Computed values

| Formula | Space group | System | experimental value | Functional | Remark | Computed bandgap [eV] |
|---|---|---|---|---|---|---|
| ScAlN2 | C2/m | (010) surface, 7.6 Å film | - | PW91 | - | 0.70 |
| WMoSe2Te2 | Pmn21 | sheet, 1 layer | - | r²SCAN+rVV10 | doubtful: the gap is so narrow that the bands may be crossed or inverted | 0.03 |
| CdZrCSe(11-20) slab | #156 | film 8.0 angstroms in thickness | - | PBE0@PBE | - | 2.17 |
| alpha-Zr | P63/mmc | (0001) surface, 12.9 Å film | bulk Zr (hexagonal, P63/mmc): band gap 0 eV (a metal, no gap) | PBE | - | 0.00 |
| Ga3AlN4(11-20) slab | #156 | film 6.3 angstroms in thickness | Al0.25Ga0.75N (alloy, amorphous): optical gap 4.1 eV (film, from transmission cutoff near 300 nm, UV-visible transmission) | PBE0@PBE | - | 4.04 |
| NiAl | - | slab model of the (110) surface, approximately 8 Å thick, with Ga on the outermost Al sites | - | PBE | - | 0.00 |
| BiSc2SbSe2Te4 | #6 | - | - | TASK | - | 0.95 |
| L12 Fe3Ge(111) slab | - | film 6.2 angstroms in thickness | - | LDA | - | 0.00 |